crystal & symmetry & method & width of the hyperbolic range of photon energy [eV] & chroma C* & lightness L* & redness a* & yellowness b* & least plasma energy over polarisations [eV] \\
\hline
ScZrRhSi2 & C2/m, monoclinic & DFT-r2SCAN & 0.00 & 3 & 75 & 2 & 3 & 2.19 \\